| compound | space group | functional | result | experiment |
|---|---|---|---|---|
| tetragonal SrAg2Si2 | I4/mmm | r2SCAN | plasma energy 5.4 eV; root mean square Fermi speed 0.90 ×10⁶ m/s; states of both spins at Fermi level 0.28 per eV per atom; electron phonon coupling lambda 0.26; transport electron phonon coupling 0.26; phonon energy below which half of the transport coupling lies 16 meV | - |
| hexagonal LaPt5 | P6/mmm | PBEsol + spin-orbit coupling | plasma energy (a) 3.4 eV; plasma energy (c) 5.2 eV | - |
| ZrRu2 | P63/mmc | r2SCAN | plasma energy 2.9 eV; root mean square Fermi speed 0.24 ×10⁶ m/s; coupling weighted logarithmic mean phonon energy 15 meV; coupling weighted root mean square phonon energy 18 meV; lambda times mean square phonon energy 270 meV²; phonon energy below which half of lambda lies 16 meV | - |
| L12 ScGa3 | - | r2SCAN | plasma energy 7.1 eV; root mean square Fermi speed 0.85 ×10⁶ m/s; coupling weighted logarithmic mean phonon energy 17 meV; coupling weighted root mean square phonon energy 20 meV; lambda times mean square phonon energy 230 meV²; phonon energy below which half of lambda lies 17 meV | - |
| rhombohedral La8As4PS3 | R-3m | r2SCAN | plasma energy (a) 3.8 eV; plasma energy (c) 3.9 eV | - |
| tetragonal Sc5Co4Si10 | P4/mbm | PBEsol | plasma energy (a) 1.9 eV; plasma energy (c) 4.3 eV | - |
| orthorhombic La2Rh2Au | Cmmm | PBEsol + spin-orbit coupling | plasma energy (a) 3.9 eV; plasma energy (b) 2.8 eV; plasma energy (c) 3.3 eV | - |
| C14 SrMg2 | P63/mmc | r2SCAN | plasma energy (a) 3.7 eV; plasma energy (c) 3.4 eV | - |
| orthorhombic Ca4PtZn3 | Pmm2 | PBEsol + spin-orbit coupling | plasma energy 3.8 eV; root mean square Fermi speed 0.42 ×10⁶ m/s; states of both spins at Fermi level 0.74 per eV per atom; electron phonon coupling lambda 0.38; transport electron phonon coupling 0.39; phonon energy below which half of the transport coupling lies 11 meV | - |
| Pt2CuAl | P4/mmm | r2SCAN | plasma energy (a) 3.8 eV; plasma energy (c) 5.2 eV | - |
| orthorhombic SmRhGe | Pnma | r2SCAN | plasma energy 3.0 eV; root mean square Fermi speed 0.37 ×10⁶ m/s; states of both spins at Fermi level 0.48 per eV per atom; electron phonon coupling lambda 0.55; transport electron phonon coupling 0.58; phonon energy below which half of the transport coupling lies 12 meV | - |
| Nb2B3 | Cmcm | r2SCAN | plasma energy 5.7 eV; root mean square Fermi speed 0.68 ×10⁶ m/s; states of both spins at Fermi level 0.27 per eV per atom; electron phonon coupling lambda 0.41; transport electron phonon coupling 0.41; phonon energy below which half of the transport coupling lies 29 meV | - |
| IrAuSn2 | P-3m1 | PBEsol + spin-orbit coupling | plasma energy (a) 6.9 eV; plasma energy (c) 4.2 eV | - |
| Y5SbP4 | R-3m | r2SCAN | plasma energy (a) 2.6 eV; plasma energy (c) 1.2 eV | - |
| orthorhombic Mo2NiB2 | - | r2SCAN | plasma energy 3.4 eV; root mean square Fermi speed 0.37 ×10⁶ m/s; coupling weighted logarithmic mean phonon energy 30 meV; coupling weighted root mean square phonon energy 38 meV; lambda times mean square phonon energy 360 meV²; phonon energy below which half of lambda lies 27 meV | - |
| hexagonal Ni2Si | P-62m | r2SCAN | plasma energy 4.1 eV; root mean square Fermi speed 0.47 ×10⁶ m/s; coupling weighted logarithmic mean phonon energy 20 meV; coupling weighted root mean square phonon energy 25 meV; lambda times mean square phonon energy 130 meV²; phonon energy below which half of lambda lies 21 meV | Ni2Si (Pnma): plasma energy 2.4 eV (optical) |